Computed values

Formula  Symmetry  System  Theory  Remark  Result
trigonal Co2Au3In3  No. 156  +1.5% uniaxial strain along [0001]  DFT (LDA)  -  DOS within ~0.2 eV of EF 0.527 states/eV per atom; spin polarisation in the vicinity of the Fermi level -18.90 %; max. atomic spin moment ms 1.534 Bohr magnetons; uniaxial stress σ (positive in tension) 0.167 GPa
hexagonal WHfS2Te2  No. 187  -2% biaxial strain in the (0001) plane  rev-vdW-DF2  -  DOS within ~0.2 eV of EF 0.540 states/eV per atom; E_strained − E_unstrained 11.42 meV atom⁻¹
trigonal TiSi4C4Sn  No. 156  -  DFT (r2SCAN)  -  DOS within ~0.2 eV of EF 0.258 states/eV per atom
monoclinic CoPt3Ge2Si2  No. 6  -  PW91  -  DOS within ~0.2 eV of EF 0.292 states/eV per atom
tetragonal CuIn4  No. 139  +3% uniaxial strain along [001], other dimensions held  DFT-PBE  -  DOS within ~0.2 eV of EF 0.423 states/eV per atom; uniaxial stress σ (positive in tension) 1.123 GPa
CrMoB8  C2/m  -  DFT (LDA)  -  DOS within ~0.2 eV of EF 0.107 states/eV per atom
rhombohedral ordered Si2.5Ge0.5C2  No. 160  -  LAK  doubtful  DOS within ~0.2 eV of EF 0.069 states/eV per atom
orthorhombic HfNiSi2  No. 31  -  LDA (VWN)  -  DOS within ~0.2 eV of EF 0.284 states/eV per atom
MgCu3O4  I4mm  -  rev-vdW-DF2  -  DOS within ~0.2 eV of EF 0.392 states/eV per atom; spin polarisation in the vicinity of the Fermi level 12.11 %; max. atomic spin moment ms 0.458 Bohr magnetons
tetragonal Pb2ZrRuO6  No. 99  at 7.5 GPa  DFT-PBEsol  -  DOS within ~0.2 eV of EF 0.424 states/eV per atom; spin polarisation in the vicinity of the Fermi level 7.76 %
rhombohedral Ni3Cu3Sn2  No. 166  at 4 GPa  AM05  -  DOS within ~0.2 eV of EF 0.416 states/eV per atom
L12 TiZn3  Pm-3m  +2% uniaxial strain along [110], other dimensions held  WC  -  DOS within ~0.2 eV of EF 0.791 states/eV per atom; avg. Fermi velocity vF 3.489 10⁵ m/s
trigonal SnZr2CGe2  No. 156  -  DFT (LDA)  -  DOS within ~0.2 eV of EF 0.558 states/eV per atom
TbLaTe6  -  sheet, +0.8% biaxial strain in its plane  DFT-PBEsol  -  DOS within ~0.2 eV of EF 0.965 states/eV per atom; spin polarisation in the vicinity of the Fermi level -71.97 %; max. atomic spin moment ms 5.874 Bohr magnetons; E_strained − E_unstrained 1.862 meV atom⁻¹; average in-plane stress σ2D (+ tensile, − compressive) 1.478 N/m
tetragonal FeRu3PtNi3  No. 115  -  DFT-PBE  -  DOS within ~0.2 eV of EF 1.168 states/eV per atom; spin polarisation in the vicinity of the Fermi level -6.27 %; max. atomic spin moment ms 2.418 Bohr magnetons
GeZrCSn  R3m  -  rVV10  -  DOS within ~0.2 eV of EF 0.390 states/eV per atom; avg. Fermi velocity vF 6.698 10⁵ m/s
rhombohedral VWC2  No. 166  -  DFT-PBEsol  -  DOS within ~0.2 eV of EF 0.517 states/eV per atom; avg. Fermi velocity vF 5.704 10⁵ m/s
B2 CoAl  Pm-3m  +2% biaxial strain in the (001) plane  WC  -  DOS within ~0.2 eV of EF 0.483 states/eV per atom; avg. Fermi velocity vF 2.693 10⁵ m/s
orthorhombic Ni3Zn3GaSb  No. 38  at 12 GPa  DFT-PBE  -  DOS within ~0.2 eV of EF 0.368 states/eV per atom
tetragonal LaYCu2Sb4  No. 99  -  DFT-PBEsol  -  DOS within ~0.2 eV of EF 0.308 states/eV per atom
monoclinic Mn2PtCo  No. 12  at 7.5 GPa  WC  -  DOS within ~0.2 eV of EF 1.412 states/eV per atom; avg. Fermi velocity vF 2.718 10⁵ m/s
monoclinic ordered Zr0.5Ti0.5SeTe  No. 10  -  DFT-PBEsol  -  DOS within ~0.2 eV of EF 0.308 states/eV per atom
trigonal CoNi2O3  No. 164  -  DFT-PBE  doubtful  DOS within ~0.2 eV of EF 0.752 states/eV per atom; spin polarisation in the vicinity of the Fermi level -34.44 %
LiRhAl2  Fm-3m  -  WC  -  DOS within ~0.2 eV of EF 0.369 states/eV per atom; avg. Fermi velocity vF 8.211 10⁵ m/s